Compound, Space group, Theory, Wulff shape elongation, Wulff shape flatness, Area-averaged γ of the equilibrium crystal shape (ECS) [J m⁻²], Formation energy of a 5 nm nanoparticle [eV atom⁻¹]
trigonal BaY₂Se₃, "P-3m1, trigonal", r²SCAN+rVV10, 1.01, 1, 0.628, -1.995